compound  case  theory  remark  result
gas-phase reaction Bi(NHMe)3 → BiH(NHMe)2 + HN=CH2  -  transition-state theory on ωB97M(2)//PBE0-D3(BJ)  not checked against measurements  decadic logarithm of k∞ in s⁻¹ at a temperature of 200 °C -7.8; decadic logarithm of k∞ in s⁻¹ at a temperature of 300 °C -4.1; decadic logarithm of k∞ in s⁻¹ at a temperature of 400 °C -1.5
organosilicate glass (SiCOH) with CH2 as a quarter of its bridges (modelled as Si32C16O48H32)  reaction Si-C + H2O → Si-OH + H-C of one molecule with one Si-C bond, lowest found in a search over such bonds  r2SCAN on r2SCAN+rVV10 geometries  the same calculation in r2SCAN+rVV10 missed its lab check on reaction energies; the glass is a bond-switching model  product-state energy with the free molecule plus empty glass as the zero of energy (negative = more stable) -1.07 eV